DFT results

crystal, case, functional, remark, "average ICOHP per intact O–Zn backbond prior to modification, for raised surface O coordinated to 2 added H [eV]", post-modification average ICOHP of the intact back-bonds to Zn from a raised surface O coordinated to 2 added H [eV]
"HBr-treated amorphous InGaZnO4 (bare before treatment, 7.7 HBr/nm² adsorbed)", A = 1.16 nm² per surface cell, r2SCAN+rVV10, "a rebuilt layer, which a real surface needn't reach; from a provisional projection; one patch of a glass that a learned potential made", -2.52, -1.56